SevenNet-l3i5 (machine-learned potential) predicts that MoN4NbTi2 (P3m1, trigonal) (remark: without LO-TO splitting) has a highest zone-center phonon frequency of 654 cm⁻¹.
r2SCAN predicts that Hf4ZrN5 (Immm) has a longest distance from Hf to its first shell of neighbours of 2.270 Å.
PBE predicts that N2OZr2 (Cc, monoclinic) (at the lattice parameters of Ti2N2O) has a calculated band gap of 2.11 eV.
SevenNet-l3i5 (machine-learned potential) gives Ba2HfO6Re (P4/mmm, tetragonal) a lowest optical phonon at the zone centre (negative if imaginary) of 84.02 cm⁻¹.